First-principles data

[HSE06-D3(BJ)//r2SCAN+rVV10] OH-covered amorphous SiO2 (4.1 nm⁻²), etch step (*O)2SiF(OH) + HF(g) + NH3(g) → (*O)SiF2(OH) + *OH + NH3(g) (HF breaking the Si-O back bond, with NH3 as the proton's relay), initial Si site coordination: 1 F at 1.59 Å + 3 O at 1.59/1.61/1.63 Å, A_cell = 1.45 nm² (remark: not checked against measurements; a better way to the gas may need less; one patch of a glass that a learned potential made; one site of one small amorphous model; the reference surface relaxed to a lower form; the surface is metastable, as it has a lower form): E_des of the gaseous product = 0.77 eV
[optB88-vdW//r2SCAN+rVV10] Si(100)-(2×1) with two H per dimer, one on each dimer atom, reaction Mo(C6H6)2 → Mo(C6H6)* + C6H6, 1.18 nm² supercell (remark: not checked against measurements; other bonds change too): by-product desorption energy = 0.50 eV
[HSE06-D3(BJ)//r2SCAN+rVV10] chlorine-covered silicon (001) 2×1 surface, reaction SiH4(g) + Cl* → H* + SiH3Cl(g) (exchange with a surface group; the two bonds swap partners) at a surface Ge atom next to Si, 2.36 nm² surface cell (remark: not checked against measurements; includes a rearrangement after desorption; other bonds change too): product desorption energy = 0.00 eV
[r2SCAN+rVV10] bare (0001) face of beta-phase Si3N4, etch step *NH2 + *NH → *N + NH3(g) (NH3 forming from NH2 and a neighbouring NH; once the site has reacted with 3 HF), 1.50 nm² surface cell (remark: not checked against measurements; the surface is metastable, as it has a lower form): E_des of the gaseous product = 2.47 eV